Calculated properties

| Crystal | Space group | System | Theory | Remark | Surface energy [J m⁻²] |
|---|---|---|---|---|---|
| trigonal Al$_2$HfS$_4$ | P3m1 | (11-20) face | r²SCAN+rVV10 | - | 1.0 |
| chalcopyrite zinc silicon arsenide | I-42d | (110) face | DFT-r2SCAN | - | 0.8 |
| tetragonal BaMn$_2$Ge$_2$ | I4/mmm | (104) face | DFT-r2SCAN | - | 0.9 |
| Zr9S | Fddd | (131) surface | DFT-r2SCAN | - | 1.6 |
| monoclinic Na$_2$AgSb$_2$ | C2/m | (20-1) face | r²SCAN+rVV10 | - | 0.5 |
| monoclinic NaCa$_2$Lu$_2$AsS$_4$ | C2/m | (101) face | DFT-r2SCAN | - | 0.6 |
| tetragonal CsAgF$_2$ | P4/mmm | (112) face | DFT-r2SCAN | may be polar | 0.6 |
| triclinic Bi$_2$As$_2$O$_5$S | P-1 | (1-20) face | r²SCAN+D4 | - | 0.5 |
| monoclinic TlSc$_3$Te$_5$ | C2/m | (100) face | DFT-r2SCAN | - | 0.3 |
| tetragonal W$_2$Re$_2$Al$_3$ | I4/mmm | (001) face | DFT-r2SCAN | - | 1.7 |
| orthorhombic TaPt$_2$ | Immm | (031) face | DFT-r2SCAN | - | 2.4 |
| rhombohedral Zn$_3$InPTe$_3$ | R3m | (11-20) face | DFT-r2SCAN | - | 0.4 |
| orthorhombic LiGaAl$_2$O$_5$ | Ima2 | (011) face | DFT-r2SCAN | - | 1.3 |
| CdIn2SnP4 | I-4 | (211) surface | r²SCAN+rVV10 | - | 0.9 |
| monoclinic TiSnO$_4$ | Pc | (010) face | DFT-r2SCAN | - | 1.3 |
| rhombohedral CuPdAl$_2$O$_4$ | R-3m | (10-14) face | DFT-r2SCAN | - | 1.2 |